First-principles data

r2SCAN run on terbium iridium germanide (Tb2Ir2Ge) (space group C2/c, no. 15) finished: mass density = 12.81 g cm⁻³, E_compound − E_competing phases = 3 meV atom⁻¹, density of states at the Fermi energy = 0.61 per eV per atom
r2SCAN+U run on orthorhombic Mo3Al2O12 finished: mass density = 3.42 g cm⁻³, E_compound − E_competing phases = -25 meV atom⁻¹
r2SCAN+rVV10 run on thallium tin sulfide (Tl2Sn2S5) (space group C2/c, no. 15) finished: mass density = 5.73 g cm⁻³, E_compound − E_competing phases = 10 meV atom⁻¹, cohesion energy = 3.51 eV atom⁻¹; vs measured: density = 5.73 g/cm³ (monoclinic, calculated from X-ray cell)
r2SCAN+rVV10 run on AlSiS (space group R-3m, no. 166) finished: mass density = 2.26 g cm⁻³, E_compound − E_competing phases = 24 meV atom⁻¹, cohesion energy = 4.56 eV atom⁻¹
r2SCAN run on molybdenum chromium boride (MoCrB2) (space group I41md, no. 109) finished: mass density = 7.48 g cm⁻³, E_compound − E_competing phases = 29 meV atom⁻¹, cohesion energy = 5.82 eV atom⁻¹, density of states at the Fermi energy = 0.48 per eV per atom
r2SCAN+rVV10 run on thallium bismuth selenide (TlBiSe2) (space group R-3m, no. 166) finished: mass density = 8.05 g cm⁻³, E_compound − E_competing phases = -48 meV atom⁻¹, cohesion energy = 3.08 eV atom⁻¹
r2SCAN run on scandium selenide (Sc5Se6) (space group C2/m, no. 12) finished: mass density = 4.84 g cm⁻³, E_compound − E_competing phases = -23 meV atom⁻¹, cohesion energy = 5.15 eV atom⁻¹, density of states at the Fermi energy = 0.48 per eV per atom
r2SCAN+rVV10 run on Zr4GeTe5 (space group C2/m) finished: mass density = 6.52 g cm⁻³, E_compound − E_competing phases = 30 meV atom⁻¹, cohesion energy = 5.07 eV atom⁻¹, density of states at the Fermi energy = 0.40 per eV per atom
r2SCAN run on Ti4CN (space group Imma) finished: mass density = 4.69 g cm⁻³, E_compound − E_competing phases = 37 meV atom⁻¹, cohesion energy = 6.26 eV atom⁻¹, density of states at the Fermi energy = 0.49 per eV per atom
r2SCAN run on Co4Ga3Ge (space group R-3m) finished: mass density = 9.16 g cm⁻³, E_compound − E_competing phases = 42 meV atom⁻¹, cohesion energy = 4.04 eV atom⁻¹, density of states at the Fermi energy = 0.28 per eV per atom
r2SCAN run on Aurivillius-phase W2Bi2O9 (space group Pbcn, no. 60) finished: mass density = 8.73 g cm⁻³, E_compound − E_competing phases = -4 meV atom⁻¹, cohesion energy = 5.54 eV atom⁻¹
r2SCAN run on AgSi15B8P8 (space group C2, no. 5) finished: mass density = 2.91 g cm⁻³, E_compound − E_competing phases = 127 meV atom⁻¹, cohesion energy = 4.78 eV atom⁻¹, density of states at the Fermi energy = 0.09 per eV per atom
r2SCAN+rVV10 run on fcc Th, spin-unpolarized finished: mass density = 12.30 g cm⁻³, cohesion energy = 6.36 eV atom⁻¹, density of states at the Fermi energy = 1.123 per eV per atom; vs measured: Th (Fm-3m): density = 11.6 g/cm³ (298 K), cohesive energy = 598 kJ/mol (atomisation enthalpy)
r2SCAN+rVV10 run on Ca3VN3 (space group Cmcm) finished: mass density = 3.23 g cm⁻³, E_compound − E_competing phases = -34 meV atom⁻¹, cohesion energy = 5.02 eV atom⁻¹
r2SCAN run on HoFeC2 (space group Amm2) finished: mass density = 8.39 g cm⁻³, E_compound − E_competing phases = 26 meV atom⁻¹, density of states at the Fermi energy = 0.37 per eV per atom
r2SCAN run on gadolinium lutetium bismuth oxide (Gd15LuBi16O48) (space group R3, no. 146) finished: mass density = 8.72 g cm⁻³, E_compound − E_competing phases = 83 meV atom⁻¹, cohesion energy = 5.42 eV atom⁻¹